Simulation summary

Q: What does DD-PBE0 on HSE06 geometries give for Ru replacing Al ($\mathrm{Ru_{Al}}$) in alpha-alumina (R$\bar{3}$c) (charge 0, spin 1/2, about C3 symmetry, nucleus: Al with 6 O at 1.85 to 1.97 Å, 2.81 Å from the atom with the most spin, mean of 3 alike)?
A: The quadrupole coupling constant C$_Q$(²⁷Al) is -1.67 MHz and the Voronoi spin population of the atom is 0.001 electrons.

Task: estimate the HSE result for Ca on Al's site next to Ti on Al's site in wurtzite AlN (P63mc) (charge +1, spin 1/2, about C1 symmetry, nucleus: Al with 4 N at 1.86 to 1.94 Å, 1.94 Å from the atom with the most spin).
Answer: quadrupole coupling constant C$_Q$(²⁷Al) 9.63 MHz, EFG asymmetry parameter η 0.29, Voronoi spin population of the atom -0.001 electrons, s contribution to the site's PAW-sphere spin magnetisation -0.002 electrons, integrated p spin density inside the atomic PAW sphere -0.005 electrons and integrated d spin density inside the atomic PAW sphere 0.003 electrons